With r2SCAN+rVV10, we obtain for AgGaSnSe4 in I-4 a mean Bader charge (Ag) of 0.31 e, a mean Bader charge (Ga) of 1.06 e, a mean Bader charge (Sn) of 1.26 e and a mean Bader charge (Se) of -0.66 e.
Calculations on monoclinic C₃In₃Sc₂Ta₄ in C2/c with r²SCAN yield a mean Bader charge (Sc) of 1.56 e, a mean Bader charge (Ta) of 1.31 e, a mean Bader charge (In) of -0.72 e and a mean Bader charge (C) of -2.07 e.
With r²SCAN, we obtain for orthorhombic IrSn₄Y₂ in Amm2 a mean Bader charge (Y) of 1.64 e, a mean Bader charge (Ir) of -1.63 e and a mean Bader charge (Sn) of -0.41 e.
With r2SCAN+rVV10, we obtain for orthorhombic CsMgScTe₃ in Cmcm a mean Bader charge (Cs) of 0.78 e, a mean Bader charge (Mg) of 1.60 e, a mean Bader charge (Sc) of 1.72 e and a mean Bader charge (Te) of -1.37 e.